Within DFT (LDA), YIn2AlN4 (yttrium indium aluminum nitride) in P2/m, no. 10 is found to have a VRH shear modulus G of 107.4 GPa, a Young's modulus (Voigt–Reuss–Hill average) of 269.5 GPa, a VRH Poisson's ratio of 0.255, a polycrystalline P-wave velocity of 6.800 km s⁻¹ and a polycrystalline transverse sound velocity of 3.900 km s⁻¹. In experiments on ZnSe (F-43m), a = 5.667 Å (cubic) and the density is 5.27 g/cm³ (Irtran 4). Within DFT-PBEsol, zinc-blende ZnSe in F-43m is found to have a cell length a of 5.630 Å, a ρ_calc of 5.373 g/cm^3, a mean nearest-neighbour distance of 2.438 Å, a shortest center-to-vertex distance in the Zn coordination polyhedron of 2.438 Å and a longest center-to-vertex distance in the Zn coordination polyhedron of 2.438 Å.